Simulation summary

Ta4N5, (100)-oriented film, around 14 Å in thickness
functional: DFT (LDA)
density of states within about 0.2 eV of the Fermi level: 0.297 states/eV per atom

YGeS(100) surface (space group I4/mmm, #139), slab thickness = 5.6 Å
functional: DFT (r2SCAN)
surface energy: 1.17 J/m2

BaNb7O9 (space group P4/mmm, #123), Zr-on-Nb substitution (Zr_Nb) (site 3 of 3), 1 in every 14 substituted
functional: DFT-PBEsol
substitution energy: -0.87 eV

Mg4AgIn5 (space group P4/mmm, #123)
functional: PET-MAD-S 1.6 (machine-learned potential)
elastic constant C44: 9.89 GPa
Poisson's ratio (Hill average): 0.357
longitudinal speed of sound in a polycrystal: 3.411 km/s
transverse speed of sound in a polycrystal: 1.610 km/s
elastic Debye temperature: 192.7 K

alpha-tungsten(VI) oxide (space group P4/ncc, #130)
functional: PBE0
calculated widest gap near the Fermi level: 3.105 eV
calculated gap between filled and empty levels: 3.105 eV
measured: WO3 (P21/c): band gap = 2.7 eV (n-type)

Ba2BiNbO6 (space group I4/m, #87)
functional: DFT (r2SCAN)
lattice constant a: 6.028 Å
lattice constant c: 8.673 Å

hexagonal zirconium monophosphide, Sb-on-P substitution (Sb_P) (site 1 of 2), 1 in every 16 substituted
functional: r2SCAN+rVV10
density of states within about 0.4 eV of the Fermi level: 0.329 states/eV per atom

GaSiO3(10-11) surface (space group P-31m, #162), slab thickness = 10.1 Å
functional: vdW-DF2
ionization potential: 7.13 eV

CaRuFeP2 (space group I-4m2, #119), Se-on-P substitution (Se_P), 1 in every 10 substituted
functional: PET-OMat-S (machine-learned potential)
substitution energy: 1.12 eV

Rb2AgCrCl6 (space group Fm-3m, #225), neutral Ag-on-Cr antisite defect (Ag_Cr), 40 atoms per supercell
functional: DD-r2SCANH
largest spin moment on one atom: 3.133 μB

ordered YIn0.5Ga0.5Al2 (space group P4/mmm, #123)
functional: DFT-PBEsol
density of states within about 0.4 eV of the Fermi level: 0.341 states/eV per atom
energy of mixing from YGaAl2 and YInAl2 in the P4/mmm structure: 1.813 meV/atom

aluminium niobate (AlNbO4) (space group P21212, #18)
functional: HSEsol
calculated band gap: 3.79 eV

Fe3Ge (space group Pm-3m), In substituting for Fe, 1 in 24
functional: HSE12s
density of states within about 0.4 eV of the Fermi level: 0.271 states/eV per atom
spin polarisation near the Fermi level: -25.16 %
net spin moment of the cell: 66.23 μB
largest spin moment on one atom: 3.144 μB

YScAu2Ga2, (11-20) film, about 9 Å thick, with Hg for the outermost Au
functional: DFT-PBEsol
density of states within about 0.2 eV of the Fermi level: 0.751 states/eV per atom

ordered Hf0.25Zr0.25Ti0.5S2 (space group C2/m, #12)
functional: HISS
remark: doubtful
electron effective mass: 0.63 m_e

Sc4SnBiN2 (space group P-6m2, #187)
functional: DFT (r2SCAN)
density of states within about 0.4 eV of the Fermi level: 0.436 states/eV per atom